Calculated properties

With r2SCAN+rVV10+SOC, we obtain for monoclinic ZnSn₂PbSeS₃ [Cm] a mean atomic volume of 25.4 Å³/atom.

Calculations on rhombohedral Mn₄SSeTe₂ [R3m] (in the Zn₄SSeTe₂ lattice) with HSE06 yield a maximum local spin moment of 4.559 μB.

Calculations on trigonal Nb₂Li₂Se₃S [P3m1] (+3% uniaxial deformation along [112̄0], cell otherwise fixed) with PET-OMAD-S+D3(BJ) (machine-learned potential) yield a strain energy of 7.103 meV atom⁻¹ and a uniaxial stress (tension positive) of 4.580 GPa.

With PBEsol, we obtain for tetragonal InCuMg₂S₄ [I4̄2m] a VRH shear modulus G of 21.19 GPa, a modulus of elasticity (Hill average) of 57.43 GPa, a stiffness matrix element C11 of 81.71 GPa, a stiffness matrix element C12 of 59.46 GPa, a stiffness matrix element C13 of 57.40 GPa and a stiffness matrix element C33 of 82.79 GPa.

Calculations on CLYC (YLiCs₂Cl₆) with LDA yield an E_form of -2.38 eV per atom.

Calculations on tetragonal SnGe₇C₂ [I4̄m2] ((100)-plane biaxial strain: -1%) with r2SCAN yield a lattice parameter c of 27.29 Å, a mass density of 5.707 g/cc, an average nearest-neighbor distance of 2.247 Å, a minimum first-shell distance around Sn of 2.571 Å, a longest Sn–neighbour distance in the first coordination sphere of 2.587 Å and a perpendicular strain ε⊥ along the (100) normal of 1.056 %.

Calculations on cubic AlMoMnW [F4̄3m] with HSE06 yield a stiffness matrix element C44 of 132.0 GPa, a maximum local spin moment of 4.064 μB, a Poisson's ratio from the Hill-averaged bulk and shear moduli of 0.325, an aggregate compressional wave velocity VP of 5.426 km s⁻¹, an aggregate shear-wave velocity VS of 2.764 km s⁻¹ and an elastic Debye temperature θD of 372.1 K.

With r2SCAN+SOC, we obtain for ZnTi5 [P-6m2] (on the lattice of MgTi5) a DOS within ~0.2 eV of EF of 0.882 states/eV per atom.